{"formula": "Bi(TeO3)F", "sg": "Pca21", "xc": "r2SCAN", "highest linear electro-optical (Pockels) coefficient [pm/V]": 12.2, "largest EO figure of merit n³r [pm/V]": 126, "max. EO figure of merit n³r/ε_r (ε_r parallel to the field) [pm/V]": 2.36}
{"formula": "SiO2 (silica)", "sg": "Cmc2_1, No. 36", "xc": "r2SCAN", "highest linear electro-optical (Pockels) coefficient [pm/V]": 0.09, "largest EO figure of merit n³r [pm/V]": 0.26, "max. EO figure of merit n³r/ε_r (ε_r parallel to the field) [pm/V]": 0.08}
{"formula": "Ba5HfN4F2", "sg": "Amm2, No. 38", "xc": "r2SCAN", "highest linear electro-optical (Pockels) coefficient [pm/V]": 12.9, "largest EO figure of merit n³r [pm/V]": 166, "max. EO figure of merit n³r/ε_r (ε_r parallel to the field) [pm/V]": 10.4}
{"formula": "β-tin tetraborate", "xc": "r2SCAN", "highest linear electro-optical (Pockels) coefficient [pm/V]": 7.30, "largest EO figure of merit n³r [pm/V]": 52.2, "max. EO figure of merit n³r/ε_r (ε_r parallel to the field) [pm/V]": 2.76}
{"formula": "ordered Zr0.5Ti0.5O2", "sg": "P1, No. 1", "xc": "r2SCAN", "highest linear electro-optical (Pockels) coefficient [pm/V]": 4.00, "largest EO figure of merit n³r [pm/V]": 47.0, "max. EO figure of merit n³r/ε_r (ε_r parallel to the field) [pm/V]": 1.90}
{"formula": "CuZn3InS5", "sg": "P1, No. 1", "xc": "r2SCAN", "highest linear electro-optical (Pockels) coefficient [pm/V]": 1.58, "largest EO figure of merit n³r [pm/V]": 25.2, "max. EO figure of merit n³r/ε_r (ε_r parallel to the field) [pm/V]": 2.64}
{"formula": "InGeAsS", "sg": "P3m1, No. 156", "xc": "r2SCAN and r2SCAN+rVV10", "highest linear electro-optical (Pockels) coefficient [pm/V]": 6.52, "largest EO figure of merit n³r [pm/V]": 142, "max. EO figure of merit n³r/ε_r (ε_r parallel to the field) [pm/V]": 16.8}
{"formula": "Ga4B6O15", "sg": "R3, No. 146", "xc": "r2SCAN", "highest linear electro-optical (Pockels) coefficient [pm/V]": 0.99, "largest EO figure of merit n³r [pm/V]": 4.49, "max. EO figure of merit n³r/ε_r (ε_r parallel to the field) [pm/V]": 0.74}
{"formula": "La2Hf2O7 (lanthanum hafnate)", "sg": "Cmc2_1, No. 36", "xc": "r2SCAN", "highest linear electro-optical (Pockels) coefficient [pm/V]": 3.20, "largest EO figure of merit n³r [pm/V]": 29.7, "max. EO figure of merit n³r/ε_r (ε_r parallel to the field) [pm/V]": 0.65}
{"formula": "Lu7YO12", "sg": "I2_12_12_1, No. 24", "xc": "r2SCAN", "highest linear electro-optical (Pockels) coefficient [pm/V]": 0.13, "largest EO figure of merit n³r [pm/V]": 0.97, "max. EO figure of merit n³r/ε_r (ε_r parallel to the field) [pm/V]": 0.08}
{"formula": "ZnH4C4O4 (zinc succinate)", "sg": "C2, No. 5", "xc": "r2SCAN", "highest linear electro-optical (Pockels) coefficient [pm/V]": 2.67, "largest EO figure of merit n³r [pm/V]": 9.84, "max. EO figure of merit n³r/ε_r (ε_r parallel to the field) [pm/V]": 2.42}
{"formula": "ZnTi(SO4)3", "sg": "R3c, No. 161", "xc": "r2SCAN", "highest linear electro-optical (Pockels) coefficient [pm/V]": 6.56, "largest EO figure of merit n³r [pm/V]": 36.4, "max. EO figure of merit n³r/ε_r (ε_r parallel to the field) [pm/V]": 2.68}